Simulation summary

Calculations on hexagonal Na6AsBi (11-20) (P-6m2) (13.1 Å film) with HISS yield a calculated energy band gap of 0.5 eV.
With DFT (r2SCAN), we obtain for monoclinic Rh2Pt5 (001) (C2/m) (12.2 Å film) a calculated energy band gap of 0.0 eV.
Calculations on Pd3Ni7 (C2/m) with HSE03 yield a calculated energy band gap of 0.0 eV.
Calculations on orthorhombic Sc5Si2Te2 (Cmce) with HSE12 yield a calculated energy band gap of 0.0 eV.
Calculations on tetragonal CeNiSb2 (P4/nmm) with hybrid DFT (HSE06) yield a calculated energy band gap of 0.0 eV.
Calculations on the (010) surface of Pb5SSe3Te (Cm) (4.3 Å film) with HISS yield a calculated energy band gap of 2.2 eV.
With hybrid DFT (HSE06), we obtain for orthorhombic ZrSc7Si (Fmm2) a calculated energy band gap of 0.0 eV.
Calculations on trigonal WTi2S6 (P-31m) with OFR2 yield a calculated energy band gap of 0.0 eV.
With hybrid DFT (HSE06), we obtain for tetragonal SrPtCuAs2 (P4/nmm) a calculated energy band gap of 0.0 eV.
With hybrid DFT (HSE06), we obtain for trigonal PtB (P-3m1) a calculated energy band gap of 0.0 eV.
With HSEsol, we obtain for a (001) slab of LaRuSn (about 10 Å thick (on the ordered crystal's own axes), with Y for the outermost La) a calculated energy band gap of 0.0 eV.
Calculations on trigonal CoAuAgSn2 (11-20) (P3m1) (6.5 Å film) with HSE03 yield a calculated energy band gap of 0.0 eV.
Calculations on hexagonal CaMg6Zn6 (10-11) (P6/mmm) (8.4 Å film) with r2SCAN+D3(BJ)-ATM yield a calculated energy band gap of 0.0 eV.
Calculations on orthorhombic Pb3ZnSTe3 (Amm2) with hybrid DFT (HSE06) yield a calculated energy band gap of 1.2 eV.
With HSE06+D3(BJ), we obtain for a freestanding sheet of orthorhombic NbNiTe5 (Cmcm) (1 layer) a calculated energy band gap of 0.0 eV.
Calculations on V2CGe MAX phase (11-20) (5.9 Å film) with HSEsol yield a calculated energy band gap of 0.0 eV. When bulk V2CGe (MAX phase, P63/mmc) is measured, the band gap is 0 eV (a metal, no gap).
With hybrid DFT (HSE06), we obtain for a freestanding sheet of monoclinic CrGaSe3 (P21/m) (2 layers) a calculated energy band gap of 1.4 eV.
With hybrid DFT (HSE06), we obtain for BaPtO3 (P63mc) a calculated energy band gap of 3.8 eV.
Calculations on trigonal AuPd2InSn2 (11-20) (P-3m1) (9.1 Å film) with hybrid DFT (HSE06) yield a calculated energy band gap of 0.0 eV.
With DFT (r2SCAN), we obtain for a (110) slab of Ru2AuAl3 (about 11 Å thick (on the ordered crystal's own axes)) a calculated energy band gap of 0.0 eV.
Calculations on the (110) surface of In2GaSb3 (C2/m) (8.6 Å film) with hybrid DFT (HSE06) yield a calculated energy band gap of 0.0 eV.
With DFT (PBEsol), we obtain for monoclinic Nb2S (100) (C2/m) (6.8 Å film) a calculated energy band gap of 0.0 eV.
With DFT (r2SCAN), we obtain for trigonal AuCuSn2 (10-10) (P-3m1) (3.7 Å film) a calculated energy band gap of 0.0 eV.
Calculations on tetragonal V2Ir3Al (P4/mmm) with hybrid DFT (HSE06) yield a calculated energy band gap of 0.0 eV.
With DFT (PBEsol), we obtain for tetragonal MoCo3Al2 (P4/mmm) a calculated energy band gap of 0.0 eV.
With DFT (r2SCAN), we obtain for cubic MgPtAs (110) (F-43m) (12.8 Å film) a calculated energy band gap of 0.0 eV.
Calculations on orthorhombic VW2Si6 (Immm) with r2SCAN+rVV10 yield a calculated energy band gap of 0.0 eV.
With hybrid DFT (HSE06), we obtain for MgCdTaPd9 (I4/mmm) a calculated energy band gap of 0.0 eV.
Calculations on tetragonal SiGeS4 (I41/a) with MS2 yield a calculated energy band gap of 1.7 eV.
With r2SCAN+rVV10, we obtain for orthorhombic PdGe a calculated energy band gap of 0.0 eV.
Calculations on tetragonal WCoNi2 (I4/mmm) with hybrid DFT (HSE06) yield a calculated energy band gap of 0.0 eV.
Calculations on Ni4GeSi3 (Pmn21) with DFT (PBEsol) yield a calculated energy band gap of 0.0 eV.